Relaxed structures from a DFT study of these cases:
- Sn in place of one Ru atom in the top plane of the Al/Ru-terminated RuAl(110) surface
- Sn in place of one Ru atom 2.1 Å below the Al/Ru-terminated RuAl(110) surface
- Sn in place of one Ru atom 4.2 Å below the Al/Ru-terminated RuAl(110) surface

They can include metastable forms, forms that only their symmetry keeps from distorting, and reference structures, such as a clean host or a free molecule. Many lattices were held, and may come from another functional. Learned potentials proposed many of the starting structures, and made any amorphous part.

A slab (36 Al, 35 Ru and 1 Sn atoms), relaxed in rev-vdW-DF2 with the first 24 atoms held:
72
Lattice="8.9748 0 0 -2.9916 8.4615 0 0 0 24.1" pbc="T T F"
Ru 4.487 0 5.5
Al 1.994 0.705 5.5
Ru -0.499 1.41 5.5
Al 5.983 2.115 5.5
Ru 3.49 2.821 5.5
Al 0.997 3.526 5.5
Ru -1.496 4.231 5.5
Al 4.986 4.936 5.5
Ru 2.493 5.641 5.5
Al 0 6.346 5.5
Ru -2.493 7.051 5.5
Al 3.989 7.756 5.5
Al 0 0 7.615
Ru 6.482 0.705 7.615
Al 3.989 1.41 7.615
Ru 1.496 2.115 7.615
Al -0.997 2.821 7.615
Ru 5.485 3.526 7.615
Al 2.992 4.231 7.615
Ru 0.499 4.936 7.615
Al -1.994 5.641 7.615
Ru 4.487 6.346 7.615
Al 1.994 7.051 7.615
Ru -0.499 7.756 7.615
Al 1.995 0.705 9.705
Ru -0.499 1.414 9.721
Al 5.982 2.119 9.711
Ru 3.491 2.823 9.721
Al 0.999 3.528 9.721
Ru -1.495 4.23 9.719
Al 4.986 4.936 9.71
Ru 2.492 5.642 9.719
Al -0.002 6.344 9.721
Ru 6.481 7.049 9.722
Al 3.991 7.753 9.711
Ru 1.496 8.458 9.721
Ru 6.482 0.706 11.812
Al 3.996 1.421 11.832
Ru 1.498 2.098 11.835
Al -0.998 2.83 11.837
Ru 5.486 3.536 11.822
Al 2.986 4.23 11.839
Ru 0.499 4.936 11.849
Al -1.988 5.642 11.84
Ru 4.487 6.337 11.822
Al 1.996 7.042 11.837
Ru -0.5 7.774 11.835
Al 5.977 8.452 11.832
Ru -0.487 1.418 13.919
Al 5.976 2.104 13.905
Ru 3.484 2.822 13.935
Al 1.01 3.507 13.915
Al 4.987 4.936 13.939
Al -0.012 6.366 13.915
Ru -2.485 7.05 13.935
Al 3.997 7.768 13.905
Ru 1.485 8.455 13.919
Al 1.995 0.706 14
Ru -1.478 4.237 13.989
Ru 2.476 5.635 13.989
Ru 6.482 0.705 16.019
Al 7.928 2.697 16.012
Ru 5.523 3.455 16.023
Al 3.176 4.215 16.037
Al 6.798 5.657 16.037
Ru 4.45 6.417 16.022
Al 2.045 7.175 16.012
Al 0.043 0.034 16.051
Al 3.947 1.377 16.051
Ru 1.473 2.248 16.091
Ru -0.474 7.625 16.091
Sn 0.499 4.936 16.749

A slab (36 Al, 35 Ru and 1 Sn atoms), relaxed in rev-vdW-DF2 with the first 24 atoms held:
72
Lattice="8.9748 0 0 -2.9916 8.4615 0 0 0 24.1" pbc="T T F"
Ru 4.487 0 5.5
Al 1.994 0.705 5.5
Ru -0.499 1.41 5.5
Al 5.983 2.115 5.5
Ru 3.49 2.821 5.5
Al 0.997 3.526 5.5
Ru -1.496 4.231 5.5
Al 4.986 4.936 5.5
Ru 2.493 5.641 5.5
Al 0 6.346 5.5
Ru -2.493 7.051 5.5
Al 3.989 7.756 5.5
Al 0 0 7.615
Ru 6.482 0.705 7.615
Al 3.989 1.41 7.615
Ru 1.496 2.115 7.615
Al -0.997 2.821 7.615
Ru 5.485 3.526 7.615
Al 2.992 4.231 7.615
Ru 0.499 4.936 7.615
Al -1.994 5.641 7.615
Ru 4.487 6.346 7.615
Al 1.994 7.051 7.615
Ru -0.499 7.756 7.615
Ru 4.477 0.035 9.692
Al 1.978 0.695 9.718
Ru -0.499 1.41 9.724
Al 6 2.125 9.718
Ru 3.501 2.785 9.692
Al 0.998 3.529 9.722
Ru -1.487 4.238 9.73
Al 4.986 4.934 9.72
Ru 2.493 5.641 9.719
Al 0.001 6.348 9.72
Ru 6.473 7.044 9.73
Al 3.988 7.753 9.722
Al 3.024 4.14 11.714
Al 1.962 7.142 11.714
Ru 6.482 0.71 11.84
Ru 1.496 2.111 11.84
Al -0.988 2.824 11.847
Ru 5.49 3.525 11.84
Ru -0.503 7.757 11.84
Al 5.974 8.458 11.847
Al 3.989 1.41 11.888
Ru 0.546 4.954 11.887
Al -1.994 5.641 11.855
Ru 4.441 6.328 11.887
Al 2.01 0.699 13.944
Al 5.968 2.122 13.945
Ru -0.498 1.41 13.976
Ru 3.464 2.913 13.975
Al 0.948 3.38 13.971
Ru -1.426 4.225 13.97
Al 5.162 4.863 13.967
Al -0.176 6.419 13.967
Ru 6.412 7.057 13.969
Al 4.038 7.903 13.971
Ru 1.522 8.37 13.975
Sn 2.493 5.641 14.063
Al 3.99 1.411 16.048
Ru 0.664 5.018 15.978
Ru 4.322 6.264 15.977
Ru 6.493 0.808 16.076
Ru 1.485 2.012 16.076
Al -0.904 2.91 16.122
Ru 5.532 3.489 16.088
Al -1.994 5.641 16.096
Ru -0.545 7.794 16.087
Al 5.89 8.372 16.121
Al 3.04 4.005 16.423
Al 1.946 7.278 16.423

A slab (36 Al, 35 Ru and 1 Sn atoms), relaxed in rev-vdW-DF2 with the first 24 atoms held:
72
Lattice="8.9748 0 0 -2.9916 8.4615 0 0 0 24.1" pbc="T T F"
Ru 4.487 0 5.5
Al 1.994 0.705 5.5
Ru -0.499 1.41 5.5
Al 5.983 2.115 5.5
Ru 3.49 2.821 5.5
Al 0.997 3.526 5.5
Ru -1.496 4.231 5.5
Al 4.986 4.936 5.5
Ru 2.493 5.641 5.5
Al 0 6.346 5.5
Ru -2.493 7.051 5.5
Al 3.989 7.756 5.5
Al 0 0 7.615
Ru 6.482 0.705 7.615
Al 3.989 1.41 7.615
Ru 1.496 2.115 7.615
Al -0.997 2.821 7.615
Ru 5.485 3.526 7.615
Al 2.992 4.231 7.615
Ru 0.499 4.936 7.615
Al -1.994 5.641 7.615
Ru 4.487 6.346 7.615
Al 1.994 7.051 7.615
Ru -0.499 7.756 7.615
Al 5.954 2.201 9.609
Al 4.019 7.671 9.609
Al 1.994 0.705 9.723
Ru 3.487 2.825 9.73
Al 0.99 3.522 9.713
Ru -1.498 4.238 9.732
Ru 2.495 5.634 9.732
Al 0.008 6.349 9.713
Ru -2.489 7.046 9.73
Ru 4.535 0.019 9.784
Ru 8.429 1.392 9.785
Al 4.986 4.936 9.752
Sn 6.483 0.705 11.919
Al 3.806 1.476 11.861
Ru 1.438 2.134 11.85
Al -0.938 2.97 11.867
Ru 5.501 3.46 11.88
Al 3.002 4.231 11.866
Ru 0.499 4.936 11.861
Al 6.971 5.641 11.866
Ru 4.472 6.412 11.88
Al 1.937 6.902 11.867
Ru -0.439 7.739 11.85
Al -2.807 8.396 11.861
Ru 4.572 0.036 13.912
Ru 8.394 1.375 13.912
Al 1.995 0.705 13.959
Ru 3.478 2.826 13.986
Al 0.98 3.504 13.98
Ru -1.492 4.25 13.991
Al 4.987 4.936 14.003
Ru 2.491 5.623 13.991
Al 0.019 6.369 13.98
Ru -2.479 7.047 13.986
Al 5.94 2.249 14.181
Al 4.034 7.623 14.181
Ru 6.483 0.706 16.122
Al 3.995 1.421 16.097
Ru 1.484 2.095 16.062
Al -0.993 2.814 16.096
Al 2.963 4.204 16.114
Ru 0.5 4.936 16.071
Al -1.963 5.669 16.114
Al 1.993 7.059 16.096
Ru -0.484 7.777 16.062
Al 5.979 8.452 16.097
Ru 5.478 3.587 16.183
Ru 4.497 6.285 16.183
